crystal, symmetry, case, theory, remark, result
Mo(CO)₆ (g) + 3 H₂O₂ (g) = Mo (s) + 3 CO₂ (g) + 3 CO (g) + 3 H₂O (g), -, -, CCSD(T) with measured sublimation enthalpies, -, reaction enthalpy ΔH at T = 298 K -9.42 eV
o-HfO₂, Pca2₁, substitutional silver on the hafnium site, HSE06, -, "E_ZPL (electron capture, initial charge -2) 3.10 eV; reorganisation energy λ for electron capture by a centre of charge -2 1.09 eV; mean phonon energy E_ph for capture of an electron by the -2 charge state 67 meV; Huang–Rhys factor (lower bound) for electron capture in the -2 charge state 16.1; classical energy barrier to non-radiative electron capture by the defect in charge state -2 0.93 eV; peak emission energy E_em for electron capture at charge -2 (if radiative) 2.01 eV"
"O at the Σ11 STGB (boundary plane (113), tilt axis [11̄0]) in fcc Rh", -, "interstitial solute, N/A = 2.78 nm⁻²", r²SCAN, -, smallest distance between an oxygen atom and any rhodium atom 1.98 angstrom; Q_Bader of solute O -0.91 e; change in grain boundary normal expansion with respect to the clean boundary 0.14 angstrom
gaseous AlMe(OH2), -, name: aqua(methyl)aluminium, ωB97M-V//ωB97X-D3(BJ), not checked against measurements; more diffuse functions might bind the anion more; the ion is at best metastable, vertical detachment energy of the anion (weakly bound fragments) 0.18 eV
Ba dopant on the Hf site at the 180° (010) domain wall in orthorhombic Pca2_1 Hf₀.₅Zr₀.₅O₂, -, "wall propagation by O passage through the cation plane, tetragonal mode flipped with zero polar-layer shift (local Pbca stacking), (001)-layered cations, defect charge -2, located at (0, 0, 0) of the nonpolar prototype cell, areal defect density 1/(53 Å²)", PBEsol on r2SCAN+rVV10 geometries, not checked against measurements, energy barrier for moving the defect-free domain wall over the same wall area 0.729 eV
indium gallium zinc oxide InGaZnO₄, P2/m, "substitutional fluorine on the oxygen site next to substitutional lithium on the zinc site, ordered cation sublattice, most stable configuration taken separately for each charge state", HSE06, the supercell may bias an open shell's anisotropy; not checked against measurements, "hydrostatic strain-induced shift in formation energy for charge state q = +2 at ΔV/V = -1.5%, with E_F at the valence band maximum 98 meV; hydrostatic strain-induced shift in formation energy for charge state q = +2 at ΔV/V = +1.5%, with E_F at the valence band maximum -105 meV; ΔE_form (-2% biaxial strain, (001) plane, q = +2, E_F at VBM) -106 meV; formation energy change ΔE_form at the VBM for defect charge +2 (uniaxial stress ∥ [100], -1% strain) 2 meV; formation energy change ΔE_form at the VBM for defect charge +2 (uniaxial stress ∥ [100], +1% strain) -5 meV"
MoSi2-type Ti₂Zn, -, -, r2SCAN + Boltzmann transport with electron-phonon scattering, this method missed its lab check, "ρ_ph along the a axis at 295 K 44.6 micro-ohm cm; electrical resistivity due to phonon scattering at 295 K, current along c 61.4 micro-ohm cm; resistivity due to phonon scattering at T = 295 K (1/σ_avg, with σ averaged over directions) 49.1 micro-ohm cm; carrier mean free path of the electrons at 295 K, as the ρλ product over the electron-phonon resistivity 2.25 nm"
"(112) facet of tetragonal MoSi₂, Si-terminated, with adsorbed PF₃", -, A = 1.24 nm², rev-vdW-DF2, the surface itself rearranges, WF at 4.8 per nm² 4.73 eV; Bader net charge per adsorbed species (mean) at 4.8/nm² -0.19 e